We ran r2SCAN on tetragonal Hf2PdSb3 in #115 and found that its real part of the dielectric constant at a wavelength of 633 nm is -2.8 and its imaginary relative permittivity (2nk) at 633 nm is 19.

We ran r2SCAN on tetragonal La2Ni4RhSb3 in #115 and found that its real part of the dielectric constant at a wavelength of 633 nm is 1.2 and its imaginary relative permittivity (2nk) at 633 nm is 14.

When Ca2PdAuAl4 in Amm2 is calculated with r2SCAN, the real part of the dielectric constant at a wavelength of 633 nm is -0.43 and the imaginary relative permittivity (2nk) at 633 nm is 15.

When tetragonal ordered HgTe0.5Se0.25S0.25 in #121 is calculated with r2SCAN+rVV10, the real part of the dielectric constant at a wavelength of 633 nm is 9.5 and the imaginary relative permittivity (2nk) at 633 nm is 8.4.

When orthorhombic PaH2Te in #59 is calculated with r2SCAN, the real part of the dielectric constant at a wavelength of 633 nm is 16 and the imaginary relative permittivity (2nk) at 633 nm is 3.8.

We ran r2SCAN on orthorhombic Cu2AsTeSe2 in #36 and found that its real part of the dielectric constant at a wavelength of 633 nm is 9.3 and its imaginary relative permittivity (2nk) at 633 nm is 9.1.

When tetragonal Y2IrPdC in #123 is calculated with r2SCAN, the real part of the dielectric constant at a wavelength of 633 nm is -0.49 and the imaginary relative permittivity (2nk) at 633 nm is 13.

We ran r2SCAN on orthorhombic MgZrInGa in #47 and found that its real part of the dielectric constant at a wavelength of 633 nm is 8.0 and its imaginary relative permittivity (2nk) at 633 nm is 25.

We ran r2SCAN on tetragonal ZrPt5P in #123 and found that its real part of the dielectric constant at a wavelength of 633 nm is 11 and its imaginary relative permittivity (2nk) at 633 nm is 29.

We ran r2SCAN on SrPdGe in I41md and found that its real part of the dielectric constant at a wavelength of 633 nm is -3.3 and its imaginary relative permittivity (2nk) at 633 nm is 11.

We ran r2SCAN on tetragonal Ba2Ag3Ga4Sn in #115 and found that its real part of the dielectric constant at a wavelength of 633 nm is -6.1 and its imaginary relative permittivity (2nk) at 633 nm is 18.

We ran r2SCAN on orthorhombic Y2NiAg in #38 and found that its real part of the dielectric constant at a wavelength of 633 nm is -5.0 and its imaginary relative permittivity (2nk) at 633 nm is 18.

We ran r2SCAN on tetragonal BaPt2InSn in #129 and found that its real part of the dielectric constant at a wavelength of 633 nm is -12 and its imaginary relative permittivity (2nk) at 633 nm is 13.

We ran r2SCAN on monoclinic ordered CaHf0.5Zr0.5P2 in #10 and found that its real part of the dielectric constant at a wavelength of 633 nm is 4.4 and its imaginary relative permittivity (2nk) at 633 nm is 16.

We ran r2SCAN+rVV10 on orthorhombic Ba2PdS3 in #71 and found that its real part of the dielectric constant at a wavelength of 633 nm is 5.7 and its imaginary relative permittivity (2nk) at 633 nm is 1.7.

We ran r2SCAN on tetragonal Sc4TaRu5 in #123 and found that its real part of the dielectric constant at a wavelength of 633 nm is 3.1 and its imaginary relative permittivity (2nk) at 633 nm is 19.